With DFT (LDA), we obtain for HgZn5STe3Se2 (#6) an electron effective mass of 0.06 m_e.

Calculations on CeAs5 (P21/m) (at 4.5 GPa) with HISS yield a theoretical band gap of 0.00 eV.

Calculations on ordered Sc2Sn0.5Ge0.5Se (#10) with AM05 yield a volume per atom of 21.3 Å3/atom.

With DFT (PBEsol), we obtain for Nb2MoRu4Ag (#123) (-3% equibiaxial strain in (001)) a theoretical band gap of 0.00 eV.

With DFT (PBEsol), we obtain for MgInAlSe4 (#82) a formation energy per atom of -0.83 eV/atom.

With DFT (PBEsol), we obtain for LaCu2BiO2S2 (Cmm2) a theoretical smallest direct gap of 1.318 eV.

With DFT (r2SCAN), we obtain for Ti3Nb4N7 (#166) (at 3 gigapascals) an a-axis lattice constant of 3.037 Å, a c-axis lattice parameter of 53.25 Å, a D_calc of 7.183 g cm⁻³, a ⟨dNN⟩ of 2.155 Å, a d_min(Ti–first shell) of 2.113 Å and a maximum distance from Ti to its first-shell neighbors of 2.131 Å.

With DFT (r2SCAN), we obtain for PbTa2O6 (lead metatantalate) (#123) a theoretical smallest direct gap of 3.119 eV.

Calculations on SbGaO3 (#8) with r2SCAN+rVV10 (remark: doubtful: it includes the strain energy of another functional's geometry) yield a formation energy per atom of -1.76 eV/atom.

Calculations on CoCuAuNi2 (#99) (-0.8% equibiaxial strain in (001)) with hybrid DFT (HSE06) (remark: doubtful: the cell isn't fully relaxed) yield a density of states within about 0.2 eV of the Fermi energy of 0.340 states/eV per atom, a spin polarisation of the electronic states near the Fermi level of -34.49 %, a maximum atom-resolved spin moment of 2.329 μ_B, an elastic strain energy of 2.064 meV atom⁻¹ and a mean in-plane stress σ∥ (positive = tensile) of -2.801 GPa.

With hybrid DFT (HSE06), we obtain for PdCrS4 (#10) (remark: doubtful: it includes the strain energy of another functional's geometry) a formation energy per atom of -0.36 eV/atom.

Calculations on ZrSi2 (zirconium disilicide) (#180) with hybrid DFT (HSE06) yield a density of states within about 0.2 eV of the Fermi energy of 0.313 states/eV per atom.

With DFT (PBEsol), we obtain for Zr7Mn2 (#12) a volume per atom of 19.3 Å3/atom.

With hybrid DFT (HSE06), we obtain for Zr3TaSe8 (#166) a density of states within about 0.4 eV of the Fermi energy of 0.279 states/eV per atom.

Calculations on NiCo3 (#129) with EAM (force field) yield a wavenumber of the lowest-lying optical phonon at the Brillouin zone centre (negative if imaginary) of 78.97 cm-1.

Calculations on Ti2Rh (#139) (at 7.5 gigapascals) with r2SCAN+SOC yield a density of states within about 0.2 eV of the Fermi energy of 0.391 states/eV per atom and an average electron speed at the Fermi level of 4.794 10⁵ m/s.

Calculations on Pb3SeO6 (#148) with r2SCAN+rVV10 yield a formation energy per atom of -1.10 eV/atom.

Calculations on YAu3B2 (#191) with DFT (PBEsol) yield a formation energy per atom of 0.08 eV/atom.

Calculations on GaAlP2 (P3m1) (+2% biaxial strain in the (0001) plane) with DFT (PBEsol) (remark: doubtful) yield an average high-frequency dielectric constant of 9.607 and an isotropically averaged refractive index n(λ → ∞) of 3.100.

With WC, we obtain for Hg3Pb2S2Te3 (#8) an electron effective mass of 0.31 m_e.

With DFT (PBEsol), we obtain for Pd6CoAl2 (#69) (-1% equibiaxial strain in (001)) a magnetic moment of 0.24 μB per atom.

Calculations on PbGe2SeTe2 (#71) with optB88-vdW (remark: doubtful) yield a harmonic mean of the directional hole effective masses of 0.074 m_e.

With DFT (PBEsol), we obtain for CePt2Zn3 (#191) a formation energy per atom of -0.64 eV/atom.

With DFT (r2SCAN), we obtain for Ru6CoAu (Pm-3) a volume per atom of 14.1 Å3/atom.

With hybrid DFT (HSE06), we obtain for Hf4ZrSnN8 (#38) (ε_[010] = -2.4%, uniaxial) a theoretical band gap of 0.85 eV.

Calculations on LuBiC3N6 (#146) (+1% equibiaxial strain in (0001)) with HLE16 yield an electron effective mass of 1.26 m_e.

With TPSS, we obtain for CsCl-type rhodium aluminide a volume per atom of 13.3 Å3/atom.

With PET-OMAD-S (machine-learned potential), we obtain for TiAu4 (I4/m) (+1.5% uniaxial strain along [100]) a volume per atom of 16.5 Å3/atom.

Calculations on Pd2InPb3 (Fmm2) with DFT (r2SCAN) yield a Debye temperature ΘD from the average sound velocity of 171.7 K.

With r2SCAN+rVV10, we obtain for Cr4BC (#127) a formation energy per atom of -0.04 eV/atom.

With r2SCAN+SOC, we obtain for SnVMoS6 (P3m1) (at 4 GPa) a theoretical band gap of 0.00 eV.

Calculations on C8H8O2Se2 (#2) (cell parameters taken from C8H8O2S2) with rVV10 (remark: doubtful) yield a harmonic mean of the directional hole effective masses of 4.340 m_e.